Simulation summary

Task: estimate the r2SCAN result for Fe2P2O7 [C2/m].
Answer: ΔEf -2.0 eV per atom

Q: What does SevenNet-0 (machine-learned potential) give for KAgZn3S4 [Cm]?
A: The ΔEf is -0.7 eV per atom.

Task: estimate the r2SCAN result for InSnP [F-43m].
Answer: ΔEf 0.4 eV per atom

Q: What does N12 give for In5N2PAs2 [Imm2]?
A: The ΔEf is 0.1 eV per atom.

Task: estimate the r2SCAN result for tetragonal BaNi2As2.
Answer: ΔEf -0.8 eV per atom

Task: estimate the r2SCAN+SOC result for MgSc2Zr [P4/mmm] (remark: doubtful: it includes the strain energy of another functional's geometry).
Answer: ΔEf -0.1 eV per atom

Q: What does vdW-DF give for SbInSe3 [R3c]?
A: The ΔEf is -0.4 eV per atom.

Task: estimate the r2SCAN result for LaAg4In [F-43m].
Answer: ΔEf -0.3 eV per atom

Task: estimate the HSE06 result for Mg2Hg4Se5Te [P3m1].
Answer: ΔEf -0.6 eV per atom

Task: estimate the r2SCAN result for Ba2Au3Pb [Pmm2].
Answer: ΔEf -0.7 eV per atom

Q: What does PBEsol give for AuCuZnAl [P4mm]?
A: The ΔEf is -0.2 eV per atom.

Q: What does PBEsol give for Ba3FeBi2O9 [P-3m1]?
A: The ΔEf is -1.9 eV per atom.